PBEsol on HSE06 geometries gives the yttrium-scandium pair (Y_{Al}–Sc_{Al}) in 2H-aluminum nitride (charge -1, spin 1/2, about C1 symmetry, nucleus: Al with 4 N at 1.83 to 1.91 Å, 3.13 Å from the atom with the most spin) (remark: the isotropic part lacks core polarization) a ²⁷Al Fermi contact coupling A_iso of 26.3 MHz and an axial part b of the aluminum-27 hyperfine interaction (A∥ = A_iso + 2b) of 0.72 MHz.

r²SCAN on HSE06 geometries gives F on O's site next to Zr on Hf's site in monoclinic HfO2 [P21/c] (charge 0, spin 1/2, on the O site with 3 Hf at a mean 2.08 Å, about C1 symmetry, nucleus: Hf with 7 O at 2.04 to 2.25 Å, 5.79 Å from the atom with the most spin) a site spin magnetisation (Voronoi-cell integration) of 0.004 electrons.

RPBE on r²SCAN+rVV10 geometries gives a parallel-plate capacitor of wurtzite-type Al0.67Sc0.33N(0001) with both Pt(111) plates grounded (8 cation planes thick, ordered alloy with zigzag chains of the rarer cation, fcc Pt strained to fit the film, abrupt single-domain model, with Nb in place of the metal of the electrode's first plane at its top interface, at the top electrode) (remark: the same calculation in r2SCAN+rVV10 missed its lab check; an electrode reconstructed; includes any change in the interface's bonding) an electron barrier with polarization pointing away from the electrode minus that with it pointing toward the electrode of -0.78 eV.

RPBE//rev-vdW-DF2 gives SiH2Cl2 on tetragonal WSi2(112), Si-terminated, precovered with CH3 (4.8 nm⁻²) (periodic surface cell of 1.24 square nanometres) (remark: the same calculation in rev-vdW-DF2 missed its lab check on clean surfaces) a surface binding energy of the adsorbate, E_b (negative if bound) of 0.19 eV and a change in adsorption energy relative to the clean surface (positive = weaker binding) of 0.02 eV.

ωB97M-V/SMD//B3LYP-D4 predicts that the cleavage of the Ge–O bond by HF in water for the GeH(SiH3)2-OH cluster model of SiGe (extra explicit waters: 3, etchant: 1 M, mechanism: associative) (remark: this method missed its lab check; the change with temperature is unreliable) has an effective activation Gibbs energy at 80 °C (maximum rise above the lowest preceding minimum, reactants included) of 72.3 kJ/mol and a log10(k_Eyring/s⁻¹) per bond at 80 °C with 1 mol/L etchant of 2.2.

PBEsol on HSE06 geometries predicts that the potassium-zirconium pair (K_{i}–Zr_{Si}) in quartz (silica) [P3_221] (charge 0, spin 1/2, about C1 symmetry, nucleus: K with 8 O at 2.43 to 3.04 Å, part of the defect, 3.22 Å from the atom with the most spin) (remark: this charge is never the stable one) has a C_Q(³⁹K) of -4.94 MHz and a site spin magnetisation (Voronoi-cell integration) of 0.012 electrons.

r2SCAN gives BP (F-43m) with Sn on 3.12% of the B sites (1.3×10²¹ cm⁻³) (periodic array of neutral dopants, at the undoped r2SCAN lattice) (remark: not checked against measurements) an average linear lattice strain if the cell were allowed to relax of 0.977 %, a doping-induced linear strain coefficient β (ε = βN) of 7.30 Å^3 and a computed band gap change due to dopant-induced lattice strain alone of 0.040 eV.

transition-state theory on r²SCAN+rVV10 gives one NO molecule in porous organosilicate glass (SiCOH) with two methyl groups to three Si (modelled as Si27C18O45H54) (at one cell's bottleneck, centred 2.66 Å from the nearest atom of the undisturbed glass, closest contact N to H 2.71 Å) (remark: not checked against measurements; the glass is a bond-switching model; the search can miss sites where the gas takes an electron or reacts; the top is approximate, as no saddle converged; uncertain by an order of magnitude or more; a real film may be far more permeable) a common logarithm of that cell's permeation coefficient in mol/(m s Pa) for a dilute gas at 25 °C of -10.6, a common logarithm of that cell's permeation coefficient in mol/(m s Pa) for a dilute gas at 200 °C of -11.5 and a common logarithm of that cell's permeation coefficient in mol/(m s Pa) for a dilute gas at 400 °C of -11.8.

PBEsol on HSE06 geometries gives Al on Zr's site next to Hf on Zr's site in monoclinic ZrO2 [P21/c] (charge 0, spin 1/2, about C1 symmetry, nucleus: Zr with 7 O at 2.05 to 2.32 Å, 2.32 Å from the atom with the most spin) (remark: a lower, rearranged state exists; the isotropic part lacks core polarization) an axial hyperfine parameter b of ⁹¹Zr (defined by A∥ = a + 2b) of 0.42 MHz.

r2SCAN predicts that an In atom (with a share of the trapped electrons; neighbours O at 2.13, 2.19 and 2.36 Å; nearest metal Zn at 2.66 Å; 3.1 Å from the defect) at interstitial H (charge -1; as a hydroxyl; nearest metals Zn at 2.3 Å, Zn at 2.6 Å, In at 2.7 Å, In at 2.7 Å and In at 3.0 Å) in amorphous In-Zn mixed oxide with a molar In-to-Zn ratio of 5:1 (remark: a learned potential made the glass; it may ionize in a larger cell; metals trap two of the electrons, and in HSE06 such forms are almost never as stable as charge +1; includes a lasting rearrangement of the glass) has a n_s(defect) − n_s(no defect) within the same atom's sphere of 0.24.

LAK on r²SCAN geometries predicts that a Ga atom (bonded to 5 O; 3.89 Å from the defect) at an O vacancy holding one H (charge +1; as H on metal; the missing O was bonded to 2 In and 2 Ga; nearest metals Ga at 1.6 Å, In at 2.2 Å, In at 2.3 Å, Ga at 2.6 Å and Ga at 3.6 Å) in amorphous In-Ga mixed oxide with a molar In-to-Ga ratio of 1:1 (remark: such values missed their lab check; a learned potential made the glass) has a nuclear quadrupole coupling constant C_Q of ⁷¹Ga of 23.2 MHz.

r²SCAN+rVV10 on rev-vdW-DF2 geometries gives an ordered monolayer of the amine C18H39N (R-NH2 → RNH2*, R = octadecyl) on bare β-Mo2N(001) (3.69 molecules per nm², 2 per cell) (remark: not checked against measurements; r2SCAN+rVV10's magnetism here may be an artefact; the uncoated surface has a lower, rebuilt form) a ΔE_rxn per molecule (vs uncoated surface + gas, negative if favourable) of -2.76 eV.

r2SCAN gives the niobium-chlorine pair (Nb_{W}–Cl_{S}) in 2H-tungsten disulfide (2H polytype, at the measured lattice, charge 0, atom: S with 2 W at 2.40 Å and 1 Nb at 2.44 Å, 2.4 Å from the defect) a QTAIM atomic charge of S in the ground state of -0.74 e and a shift in the QTAIM atomic charge of S from its value in the defect-free crystal of -0.06 e.

PBE0-D3(BJ)/SMD//B3LYP-D4 predicts that OH⁻ attack on Si(SiH3)3–Cl (molecular model of silicon after a halogen etch) in water with rupture of the Si–Cl bond (etchant at 1 mol/L, no additional explicit waters, direct adduct-free path) (remark: this method missed its lab check; rough, as its top isn't a saddle; with so few waters the barrier may be far off) has an effective activation Gibbs energy at 25 °C (maximum rise above the lowest preceding minimum, reactants included) of 24.6 kJ/mol and a log10(k_Eyring/s⁻¹) per bond at 25 °C with 1 mol/L etchant of 8.5.

r²SCAN on r²SCAN+rVV10 geometries gives a C atom (bonded to 3 H and O; C-O 1.44 Å) of intact adsorbed SiPh(OMe)3 on non-crystalline Al2O3 carrying 7.2 OH per nm² of surface (0.45 nm⁻² coverage) (remark: one small patch, and a learned potential made the glass; the surface is metastable, as it has a lower form) a Q_Bader of C (ground state) of 0.45 e, a net Bader charge of the core-ionized carbon atom, core-hole charge included of -0.56 e and a screening electrons gained by the adsorbate with the core hole (Bader count, which overstates charge transfer) of 0.06.

r2SCAN predicts that niobium diffusion by exchange with a vacancy in RuTi [Pm-3m] (occupying the Ti lattice site, associated with a missing Ti atom) (remark: not checked against measurements; activation energies built on it missed their lab check) has a barrier to long-range 3D migration of 3.08 eV and an E_saddle,max (solute hops) − E_min (solute–vacancy pair) of 3.08 eV.

r²SCAN ΔSCF on HSE06 geometries gives a Si atom (bonded to 1 F at 1.57 Å and 3 O at 1.61 to 1.64 Å; bonded to the added F; 5.8 Å into the amorphous SiO2 from the other interface) at an O vacancy with added 2 F (charge 0; 5.3 Å into the amorphous SiO2 from the interface) in a stack of amorphous SiO2 on amorphous InGaZnO4 (model 2) (remark: atoms' shifts narrowly missed their lab check; one small model of the interface; the frozen core made Si's shifts 12% too large in test molecules) a change in the same atom's Si 2p binding energy on introducing the defect of 0.20 eV.

RPBE predicts that Sb at the Σ17 (530)/[001] STGB of body-centered cubic Mo (one impurity atom per 0.87 nm²) (remark: the same calculation in r2SCAN missed its lab check) has a solute segregation energy to the lowest-energy site from a substitutional site in bulk Mo (negative if bound) of -0.90 eV.

ωB97M-V/SMD//B3LYP-D4 predicts that the TS of Mo-O bond scission in MoO2(OH)-OMoO2OH (MoO3 cluster model) via acid hydrolysis by H3O⁺ in aqueous solution (6 further explicit waters, etchant at 1 mol/L, hydrolysis; at this point: Mo-O breaks) has a Mo–O(leaving group) Wiberg bond index of 0.10, a net atomic charge of the molybdenum centre from intrinsic atomic orbitals of 1.90 e and a leaving O atom charge (IAO) of -0.62 e.

RPBE gives Si_Ir substitutional defect at the coincidence-site interface of IrAl(110) and Ta-terminated WC-structured TaN(0001) (1 solute per 1.14 nm², 9:16 surface unit cell match, twist angle 5.9°, TaN strain -0.4% and -4.2%) (remark: the same calculation in r2SCAN missed its lab check; an idealized interface, with no sites tried inside the TaN; the conductor would break within itself first) a Rice-Wang strengthening energy per solute atom (positive = strengthening, negative = embrittling), solute remaining on the TaN surface of -0.87 eV.

r2SCAN gives nickel substituting for niobium (Ni_{Nb}) in B-niobium pentoxide (remark: this charge state isn't settled) a Bader charge of the Ni atom in charge state +5 of 1.60 e, a Bader charge of the Ni atom in charge state +4 of 1.57 e, a Bader charge of the Ni atom in charge state +3 of 1.59 e, a Bader charge of the Ni atom in charge state +2 of 1.58 e, a Bader charge of the Ni atom in charge state +1 of 1.57 e and a Bader charge of the Ni atom in charge state 0 of 1.65 e.

rev-vdW-DF2//r²SCAN+rVV10 predicts that the reaction WCl5 → WCl4* + Cl* (dissociative adsorption) on bare Re(0001) (1.05 nm² cell) (remark: r2SCAN+rVV10 missed its lab check on barriers; a barrierless path may exist; a lower path may exist) has a barrier height referenced to the adsorbed state of 0.04 eV, a TS energy vs. separated reactants of -4.42 eV and an energy barrier of the reverse step of 0.16 eV.

G0W0@ωB97X-D3(BJ)//ωB97X-D3(BJ) gives gaseous Zn(OtBu) (name: (tert-butoxo)zinc) (remark: not checked against measurements) an E_B of occupied level 13 (numbered from the HOMO, degenerate levels grouped) of 15.3 eV, an E_B of occupied level 14 (numbered from the HOMO, degenerate levels grouped) of 17.0 eV, an E_B of occupied level 15 (numbered from the HOMO, degenerate levels grouped) of 17.2 eV, an E_B of occupied level 16 (numbered from the HOMO, degenerate levels grouped) of 18.3 eV, an E_B of occupied level 17 (numbered from the HOMO, degenerate levels grouped) of 22.3 eV and an E_B of occupied level 18 (numbered from the HOMO, degenerate levels grouped) of 24.4 eV.

r²SCAN molecular dynamics predicts that the recoil ejection of Ti(OH) from the surface of hydroxylated anatase TiO2(001), with 4.7 terminal OH per nm² (recoil: 16.73 eV to whole Ti(OH), direction: outward normal, Ti-O bonds to surface: 4, depth of group's Ti below highest atom: 2.25 Å, cell: 1.28 nm², temperature: 0 K, one trajectory) has a ΔE_pot at 7.63 fs of 1.48 eV, a ΔE_pot at 15.18 fs of 3.58 eV, a ΔE_pot at 24.36 fs of 5.85 eV, a ΔE_pot at 34.78 fs of 8.10 eV, a ΔE_pot at 48.9 fs of 9.95 eV and a ΔE_pot at 67.44 fs of 10.58 eV.

PBEsol on HSE06 geometries gives an yttrium–oxygen divacancy (Va_{Y}–Va_{O}) in cubic yttrium oxide (charge 0, spin 1/2, on the Y site with 6 O at a mean 2.28 Å, about C1 symmetry, nucleus: O with 3 Y at 2.28 to 2.39 Å, with the most spin) (remark: this charge is never the stable one) a ¹⁷O isotropic hyperfine coupling constant of -21.0 MHz, an anisotropic part b of the ¹⁷O hyperfine interaction (A∥ = a_iso + 2b) of -89.9 MHz, a C_Q(¹⁷O) of -10.1 MHz and a site spin magnetisation (Voronoi-cell integration) of 0.630 electrons.

transition-state theory on r²SCAN+rVV10 predicts that an isolated Pd atom adsorbed at the B-type ledge of Zn(0001) (triangular microfacet geometry) (remark: this method missed its lab check on barriers; the adatom is metastable, as it's lower once it enters or rearranges the surface; the prefactor is assumed, and may be tenfold off) has a k_terrace per path for hopping (T = 25 °C) of 5.8e+07 s⁻¹, a k_terrace per path for hopping (T = 100 °C) of 4.6e+08 s⁻¹, a k_terrace per path for hopping (T = 250 °C) of 4.9e+09 s⁻¹ and a k_terrace per path for hopping (T = 400 °C) of 1.8e+10 s⁻¹.

binary-encounter-Bethe (BEB) theory on G0W0 levels//ωB97X-D3(BJ) predicts that gaseous GaCl(NEtMe) (name: chloro(ethylmethylamido)gallium) (remark: this method missed its lab check) has a maximum total electron ionization cross section σ_max of 17.9 Å².

r²SCAN ΔSCF on HSE06+D3(BJ) geometries predicts that an O atom (bonded to 2 Hf at 1.96 to 1.98 Å with an angle of 136°; 3.1 Å from the defect's centre; 2.1 Å into the amorphous HfO2 from the interface) at an O dangling bond (backed by three Hf) (charge -1; 2.0 Å into the amorphous HfO2 from the interface) in a stack of a-HfO2 on monolayer MoS2 (remark: atoms' shifts narrowly missed their lab check; one small model of the interface) has a change in the same atom's O 1s binding energy on introducing the defect of -0.21 eV.

RPBE gives Rh (rhodium) [Fm-3m] (under uniaxial compression along [110], all other stress components relaxed) (remark: past the first instability in r2SCAN) a σ_true (compression positive) at compressive strain ε = 18.5% of 110.2 GPa, a σ_true (compression positive) at compressive strain ε = 19% of 108.5 GPa, a σ_true (compression positive) at compressive strain ε = 20% of 114.8 GPa and a σ_true (compression positive) at compressive strain ε = 22% of 139.2 GPa.

collision-limit rate theory on ωB97M-V//ωB97X-D3(BJ) gives gas-phase ligand exchange between HfHF3 and BH3 to form HfH2F2 and BH2F (remark: not checked against measurements; no saddle was found, and the real rate may be far lower; the pair may be trapped as a complex) a log10 of an upper limit on the reaction probability per collision at 100 °C in the high-pressure limit of -10.5, a log10 of an upper limit on the reaction probability per collision at 200 °C in the high-pressure limit of -8.1, a log10 of an upper limit on the reaction probability per collision at 300 °C in the high-pressure limit of -6.6 and a log10 of an upper limit on the reaction probability per collision at 400 °C in the high-pressure limit of -5.5.

optB88-vdW//rev-vdW-DF2 predicts that SiF2CH3(a) → CH3(a) + SiF2(a) on the platinum (111) surface (remark: not checked against measurements) has a ΔE of reaction with adsorbates at infinite separation of -0.32 eV.

r²SCAN+rVV10 on rescaled rev-vdW-DF2 geometries predicts that Pd substituting for one Ti atom 4.6 Å beneath the Si/Ti-terminated (131) surface of C54 TiSi2 (shortest axis a, longest axis c) (remark: the same calculation in rev-vdW-DF2 missed its lab check on pure metals) has a Pd-for-Ti substitution energy vs. solid palladium and titanium of 1.34 eV.